[LDA] Sc₂HfPd (P4/mmm): formation energy = -0.43 eV per atom
[r2SCAN+rVV10] Ru₃Ir₂Ni₂ (R-3m) (remark: doubtful: it includes the strain energy of another functional's geometry): formation energy = 0.12 eV per atom
[optB88-vdW] LaAuO₂ (Pnnm), +1.5% (010) biaxial strain, out-of-plane dimension fixed: energy relative to the unstrained cell = 4.857 meV/atom, mean in-plane stress, positive in tension = 2.829 GPa
[HSE06] MgTaPd2 (Cmmm): calculated band gap = 0.00 eV
[rSCAN] Hf4GaGeB2 (P-6m2): density of states within about 0.2 eV of the Fermi level = 0.416 states/eV per atom
[PET-OMat-S (machine-learned potential)] Ge₆SSe₄Te (P3m1): formation energy = -0.20 eV per atom
[LDA] Cd₂Zn₃Ga₃ (R32): density of states within about 0.2 eV of the Fermi level = 0.333 states/eV per atom
[OFR2] CdSn₃O₄ (I4mm): mean electron effective mass = 0.70 electron masses
[HSE06] Fe3CoPtNi7 (Pmmm), -0.5% biaxial strain in the (001) plane: net magnetic moment = 1.50 μB per atom
[TM] Ti3VC2P2 (P-6m2), P-6m2 order with 20% unlike pairs (remark: doubtful: it includes the strain energy of another functional's geometry): energy relative to the P3m1 order = -0.577 meV/atom
[r²SCAN] InAl₅As₅Sb (Cm): mean distance from the As site to its 4 nearest neighbours = 2.508 Å
[SOGGA] Sn8TeS7 (Cm): calculated smallest direct gap = 0.861 eV